Simulation summary

B3LYP predicts that Ni2In-type strontium fluoride (P63/mmc, no. 194) (P = 3 GPa) has an energy at which optical absorption first reaches 10 per micrometre of 9.818 eV, a reflectance at 589 nm of 4.331 %, an optical constant n at 589 nm of 1.526, an Im(ñ) at 589 nm of 0.000, an optical constant n at 193 nm of 1.606 and an Im(ñ) at 193 nm of 0.000. When SrF2 (Fm-3m) at ambient pressure is measured, the refractive index is 1.429 (at 2000 nm).
HSE06 predicts that Ba2SrIn3Si3H3 (R3, no. 146) has an energy at which optical absorption first reaches 10 per micrometre of 1.680 eV, a reflectance at 589 nm of 38.50 %, an optical constant n at 589 nm of 4.077, an Im(ñ) at 589 nm of 0.861, an optical constant n at 193 nm of 0.907 and an Im(ñ) at 193 nm of 1.990.
LDA gives 2H-tungsten ditelluride (P = 4 GPa) an energy at which optical absorption first reaches 10 per micrometre of 1.387 eV, a reflectance at 589 nm of 47.84 %, an optical constant n at 589 nm of 4.950, an Im(ñ) at 589 nm of 1.600, an optical constant n at 193 nm of 1.632 and an Im(ñ) at 193 nm of 2.216.
GW (G0W0 from r2SCAN) gives ordered Li4Sn0.5Ge0.5O4 (Amm2, no. 38) (+3% shear deformation between [010] and [001]) an energy at which optical absorption first reaches 10 per micrometre of 6.361 eV, a reflectance at 589 nm of 5.950 %, an optical constant n at 589 nm of 1.645, an Im(ñ) at 589 nm of 0.000, an optical constant n at 193 nm of 1.994 and an Im(ñ) at 193 nm of 0.171.